PET-MAD-S 1.6+D3(BJ) (machine-learned potential) run on monoclinic CsSnFBr2 in P2_1/m finished: bulk elastic modulus = 18 GPa
optB88-vdW run on Hf2Ta2CN3 in P3m1 finished: E_f = -1.38 eV atom⁻¹